Simulation summary

We ran MACE-MPA-0 (machine-learned potential) on Fe3Ga3N4Cl4 (space group Imm2) and found that its bulk modulus is 81 GPa.
We ran Tersoff (force field) on SiGe (space group Imm2) and found that its bulk modulus is 86 GPa.
We ran PBEsol on ordered AgCl0.8Br0.2 (space group I4/mmm, tetragonal) and found that its bulk modulus is 55 GPa.
We ran MACE-MPA-0 (machine-learned potential) on YLuTa2O8 (space group C2, monoclinic) and found that its bulk modulus is 158 GPa.
When PdSe (space group Fm-3m, cubic) is calculated with PBEsol, the bulk modulus is 130 GPa.
We ran SevenNet-l3i5 (machine-learned potential) on Co3SeSn2S (space group R3m, rhombohedral) and found that its bulk modulus is 73 GPa.
We ran LDA on w-BN (space group P63mc) and found that its bulk modulus is 409 GPa. In experiments on it, the bulk modulus is 400 GPa (wurtzite, 300 K).
We ran LDA on Sn2PbSi5 (space group P-42m, tetragonal) and found that its bulk modulus is 70 GPa.